Calculated properties

Calculations on Mg2ZnCdTe4 (space group Pm) (+2.4% biaxial strain in the (001) plane) with SevenNet-l3i5 (machine-learned potential) yield a volume of 34.6 Å^3/atom.

With MACE-MPA-0 (machine-learned potential), we obtain for monoclinic GaNb5 (space group P2/m, No. 10) (remark: without LO-TO splitting) a maximum zone-center phonon frequency (no LO-TO splitting) of 228 cm-1.